Computed values

hybrid DFT (HSE06) predicts that arsenic substituting for silicon (AsSi) in 3C-SiC (F-43m) (charge +1) has a nearest-neighbor As–C distance (4 C atoms) of 1.92 angstrom and a spring constant along the As–C axis for each of the 4 nearest C atoms of 11.6 eV/Å².
DFT (r2SCAN) predicts that As on C's site in C (Fd-3m) (charge +1) has a nearest-neighbor As–C distance (4 C atoms) of 1.77 angstrom and a spring constant along the As–C axis for each of the 4 nearest C atoms of 29.8 eV/Å².